Calculated properties

WSiC2 (P6_3mc, no. 186), neutral tungsten-on-silicon antisite, 32-atom cell by GGA-PBEsol -> average DOS within approximately ±0.4 eV of the Fermi level 0.402 states/eV per atom